## AlHf3N (Cmcm, No. 63), In on the Al site, 1/6 substitution
PBEsol results
substitution energy: 0.47 eV

## MgZr6Bi2 (P-62m)
PBEsol results
energy of formation: -0.19 eV per atom

## LuCuAs2 (P4/nmm), (100) surface, 9.5 Å film
PBEsol results
surface energy: 1.33 J/m²

## Co5Rh4 (I4/mmm, No. 139)
rMS-RPBEl results
net moment: 1.29 μB per atom

## Al4NiRhIr2 (P4mm, No. 99)
HSE06 results
density of states within about 0.4 eV of the Fermi level: 0.234 states/eV per atom

## (101) ZnMo2Ti3 surface (P4/mmm, No. 123), 12.0 Å thick layer
HSE06 results
work function: 3.34 eV

## (110) Cu2SiS3 surface (Cmc21, No. 36), 10.9 Å thick layer
HSE06 results
surface energy: 0.39 J/m²

## Co2P2O7 (C2/m), (110) surface, 10.0 Å film
PBEsol results
ionization potential: 5.76 eV

## Y4InSnC2 (P-6m2), Pb substituting for In, 1 in 4
HSE06 results
remark: doubtful
substitution energy: -0.67 eV

## InCuNi2 (I4/mmm, No. 139)
SevenNet-0 (machine-learned potential) results
volume: 13.2 Å³ per atom

## ScAgH4Cr2O10 (P-1, No. 2)
DSH results
calculated widest gap near the Fermi level: 4.394 eV
calculated gap between filled and empty levels: 4.394 eV

## (0001) In3Ir2 surface (P-3m1, No. 164), 11.0 Å thick layer
LDA results
surface energy: 1.33 J/m²